DFT results

With transition-state theory on r2SCAN+rVV10, we obtain for the reaction Si-O + NH3 → Si-NH2 + H-O of one molecule with one Si-O bond in low-density a-SiO$_2$ (at a typical Si–O–Si linkage of 146°, breaking bond 1.61 Å, target Si bonded to 4 O, leaving O to 2 Si) (remark: not checked against measurements; the glass is a bond-switching model; may be several orders of magnitude too high; rough, as the saddle's unstable mode wasn't resolved; no tunnelling or back reaction) a log10 of the rate per bond in s⁻¹ (in equilibrium with the gas at 1 bar, 25 °C) of -24.8. With transition-state theory on r2SCAN+rVV10, we obtain for the reaction Si-H + NH3 → Si-NH2 + H2 of one molecule with one Si-H bond in amorphous silicon nitride with excess silicon and 13 at.% incorporated H (SiN:H, simulated as Si$_{52}$N$_{56}$H$_{16}$) (local environment of one 1.48 Å bond selected for an energetically low transition state: target Si linked to 1 H and 3 N, outgoing H to 1 Si) (remark: not checked against measurements; the glass is a bond-switching model; other bonds change too; rough, as the saddle's unstable mode wasn't resolved; a higher saddle may lie on the way; no tunnelling or back reaction) a log10 of the rate per bond in s⁻¹ (in equilibrium with the gas at 1 bar, 400 °C) of -1.3 and a log10 of the rate per bond in s⁻¹ (in equilibrium with the gas at 1 bar, 900 °C) of 1.3. Calculations on the reaction Sn-O + NH3 → Sn-NH2 + H-O of one molecule with one Sn-O bond in ZnSnO$_3$ glass (attack at Sn in 6-fold O coordination, breaking a typical 2.06 Å bond to O, which has 2 Zn and 2 Sn nearest neighbors and bond angles of 91°, 98° and 104° with that bond) with transition-state theory on r2SCAN+rVV10 (remark: not checked against measurements; a learned potential made the glass; other bonds change too; the search is unsure in glasses with a metal; rough, as the saddle's unstable mode wasn't resolved; the attacked bond doesn't fully break; includes a lasting rearrangement of the glass; no tunnelling or back reaction) yield a log10 of the rate per bond in s⁻¹ (in equilibrium with the gas at 1 bar, 400 °C) of -11.6 and a log10 of the rate per bond in s⁻¹ (in equilibrium with the gas at 1 bar, 900 °C) of -4.8. With transition-state theory on r2SCAN+rVV10, we obtain for the reaction Si-H + H2S → Si-SH + H2 of one molecule with one Si-H bond in a-Si:H with C_H = 10 at.% (simulation cell: H$_{12}$Si$_{108}$) (one bond chosen as typical (1.49 Å), attacked Si coordinated by 1 H and 3 Si, leaving H by 1 Si) (remark: not checked against measurements; a learned potential made the glass; other bonds change too; some cells of the glass have a lower form; no tunnelling or back reaction) a log10 of the rate per bond in s⁻¹ (in equilibrium with the gas at 1 bar, 400 °C) of -10.1 and a log10 of the rate per bond in s⁻¹ (in equilibrium with the gas at 1 bar, 900 °C) of -3.4. With transition-state theory on r2SCAN+rVV10, we obtain for the reaction Ge-Ge + NH3 → Ge-NH2 + H-Ge of one molecule with one Ge-Ge bond in amorphous GeSe (at one 2.64 Å bond picked as typical, with the attacked Ge bonded to 2 Se and 1 Ge, and the leaving Ge to 2 Se and 2 Ge at angles of 109°, 111° and 131° to the bond) (remark: not checked against measurements; a learned potential made the glass; other bonds change too; includes a lasting rearrangement of the glass; no tunnelling or back reaction) a log10 of the rate per bond in s⁻¹ (in equilibrium with the gas at 1 bar, 400 °C) of -11.7 and a log10 of the rate per bond in s⁻¹ (in equilibrium with the gas at 1 bar, 900 °C) of -4.4. With transition-state theory on r2SCAN+rVV10, we obtain for the reaction As-Se + NH3 → As-NH2 + H-Se of one molecule with one As-Se bond in As$_2$Se$_3$ glass (at a typical As–Se–As linkage of 94°, breaking bond 2.41 Å, target As bonded to 3 Se, leaving Se to 2 As) (remark: not checked against measurements; a learned potential made the glass; other bonds change too; a higher saddle may lie on the way; no tunnelling or back reaction) a log10 of the rate per bond in s⁻¹ (in equilibrium with the gas at 1 bar, 400 °C) of -4.8 and a log10 of the rate per bond in s⁻¹ (in equilibrium with the gas at 1 bar, 900 °C) of -0.2. Calculations on the reaction Hf-O + H2 → Hf-H + H-O of one molecule with one Hf-O bond in amorphous HfAl2O5 (at one 2 Å bond picked as typical, with the attacked Hf bonded to 7 O, and the leaving O to 1 Al and 2 Hf at angles of 103° and 121° to the bond) with transition-state theory on r2SCAN+rVV10 (remark: not checked against measurements; a learned potential made the glass; may be several orders of magnitude too high; the search is unsure in glasses with a metal; the attacked bond doesn't fully break; no tunnelling or back reaction) yield a log10 of the rate per bond in s⁻¹ (in equilibrium with the gas at 1 bar, 25 °C) of -32.6. Calculations on the reaction Y-O + NH3 → Y-NH2 + H-O of one molecule with one Y-O bond in Y$_2$O$_3$ glass (reacting bond 2.33 Å, picked for a low product, attacked Y CN(O) = 7, leaving O CN(Y) = 4, angles to the bond 103°/132°/139°) with transition-state theory on r2SCAN+rVV10 (remark: not checked against measurements; a learned potential made the glass; other bonds change too; the search is unsure in glasses with a metal; includes a lasting rearrangement of the glass; no tunnelling or back reaction) yield a log10 of the rate per bond in s⁻¹ (in equilibrium with the gas at 1 bar, 400 °C) of 1.3 and a log10 of the rate per bond in s⁻¹ (in equilibrium with the gas at 1 bar, 900 °C) of 2.8. Calculations on the reaction Sn-O + CH3OH → Sn-OCH3 + H-O of one molecule with one Sn-O bond in SnO$_2$ glass (attack on the Sn of one SnO6 unit, at a 2.09 Å bond selected for a low-lying product, leaving O shared by 3 Sn at 106° and 124° to that bond) with transition-state theory on r2SCAN+rVV10 (remark: not checked against measurements; a learned potential made the glass; other bonds change too; may be several orders of magnitude too high; the search is unsure in glasses with a metal; a higher saddle may lie on the way; no tunnelling or back reaction) yield a log10 of the rate per bond in s⁻¹ (in equilibrium with the gas at 1 bar, 25 °C) of -25.5. Calculations on the reaction La-O + NH3 → La-NH2 + H-O of one molecule with one La-O bond in La$_2$O$_3$ glass (one typical site with d(La–O) = 2.34 Å, CN(attacked La) = 7 O, CN(leaving O) = 4 La, ∠La–O–La = 96°, 102° and 102° to this bond) with transition-state theory on r2SCAN+rVV10 (remark: not checked against measurements; a learned potential made the glass; other bonds change too; the search is unsure in glasses with a metal; the attacked bond doesn't fully break; a higher saddle may lie on the way; no tunnelling or back reaction) yield a log10 of the rate per bond in s⁻¹ (in equilibrium with the gas at 1 bar, 400 °C) of -4.4 and a log10 of the rate per bond in s⁻¹ (in equilibrium with the gas at 1 bar, 900 °C) of -0.4.